DFT results

amino-functionalized HfO<sub>2</sub>(001) (monoclinic phase, μ-NH<sub>2</sub> coverage 3.8/nm², μ-OH coverage 3.8/nm²), reaction [C4H9S]* + HfCl4 → Cl* + [C4H9S]HfCl3 at a full inhibitor layer of butanethiol (bound by BuSH + NH2* → C4H9S* + NH3; 3.8 per nm²), 1.06 nm² cell, gas at 10 Pa by transition-state theory on optB88-vdW//r2SCAN+rVV10 (remark: not checked against measurements; from a constrained structure, not a true saddle; the constraint may raise the top; the slab has a lower form; with estimated vibrations) → base-10 logarithm of the unimolecular rate constant from the adsorbed state in s⁻¹ at 250 °C 1.9
bare TiN(100) surface, reaction Y(MeCp)3 → Y(MeCp)2* + MeCp* (Y(MeCp)3 = tris(methylcyclopentadienyl)yttrium) at a full inhibitor layer of aniline (bound by aniline → C6H6N* + ½ H2; 4.5 per nm²), 1.78 nm² cell, gas at 10 Pa by transition-state theory on optB88-vdW//r2SCAN+rVV10 (remark: not checked against measurements; a surface atom is drawn up, over an unknown barrier; from a constrained structure, not a true saddle; its electronic state is in doubt; with estimated vibrations) → base-10 logarithm of the unimolecular rate constant from the adsorbed state in s⁻¹ at 250 °C -39.4
clean (0001) surface of ruthenium, reaction Ru(tmm)(CO)3 → Ru(tmm)(CO)2* + CO* (Ru(tmm)(CO)3 = tricarbonyl(trimethylenemethane)ruthenium) at a full inhibitor layer of acetone (bound by acetone → C3H5O* + ½ H2; 4.4 per nm²), less one molecule per cell,, 1.57 nm² cell, gas at 10 Pa by transition-state theory on rev-vdW-DF2//r2SCAN+rVV10 (remark: not checked against measurements; a lower path may exist; from a constrained structure, not a true saddle; the inhibitors move aside, over an unknown barrier; the rate leaves out the wait in a deeper state, so may be far too fast; the top may be a constrained point on the way into the layer; with estimated vibrations) → base-10 logarithm of the unimolecular rate constant from the adsorbed state in s⁻¹ at 250 °C 5.1
clean (110) surface of tungsten, reaction SiH3(NSi2H6) → SiH3(NSi2H6)* (between the inhibitors) at a full inhibitor layer of aniline (bound by aniline → C6H6N* + ½ H2; 2.7 per nm²), 1.48 nm² cell, gas at 10 Pa by transition-state theory on optB88-vdW//r2SCAN+rVV10 (remark: not checked against measurements; from a constrained structure, not a true saddle; the inhibitors move aside, over an unknown barrier; the top may be a constrained point on the way into the layer; with estimated vibrations) → base-10 logarithm of the unimolecular rate constant from the adsorbed state in s⁻¹ at 250 °C 8.5
a-Al<sub>2</sub>O<sub>3</sub> with a surface OH coverage of 7.2 per nm², reaction GeCl4 → GeCl3* + Cl* (with one of the surface's OH pulled off it and onto the Ge, so that the unit has no bond to the surface), 1.11 nm² cell, gas at 10 Pa by transition-state theory on ωB97M-V//r2SCAN+rVV10 (remark: r2SCAN+rVV10 missed its lab check on sticking probabilities; a lower path may exist; includes a surface proton's move; one patch of a glass that a learned potential made; the saddle may be that of another motion; the slab has a lower form; with estimated vibrations) → base-10 logarithm of the unimolecular rate constant from the adsorbed state in s⁻¹ at 250 °C 4.0
amorphous SiO<sub>2</sub> slab terminated by 4.1 F per nm², reaction F* + Hf(MeCp)2Me(OMe) → OMe* + Hf(MeCp)2MeF (Hf(MeCp)2Me(OMe) = methoxo(methyl)bis(methylcyclopentadienyl)hafnium), 1.45 nm² cell, gas at 10 Pa by transition-state theory on HSE06-D3(BJ)//r2SCAN+rVV10 (remark: r2SCAN+rVV10 missed its lab check on sticking probabilities; a higher saddle may lie on the way; an unconfirmed saddle; from a constrained structure, not a true saddle; one patch of a glass that a learned potential made; the adsorbed molecule has a nearly broken bond; the slab has a lower form) → base-10 logarithm of the unimolecular rate constant from the adsorbed state in s⁻¹ at 250 °C 5.8
clean (111) surface of copper, reaction [C2H3O2]* + MoO2Cl2 → Cl* + [C2H3O2]MoO2Cl* at a full inhibitor layer of acetic acid (bound by AcOH → C2H3O2* + ½ H2; 6.7 per nm²), 1.48 nm² cell, gas at 10 Pa by transition-state theory on rev-vdW-DF2//r2SCAN+rVV10 (remark: not checked against measurements; from a constrained structure, not a true saddle; the top may be a constrained point on the way into the layer; with estimated vibrations) → base-10 logarithm of the unimolecular rate constant from the adsorbed state in s⁻¹ at 400 °C 7.3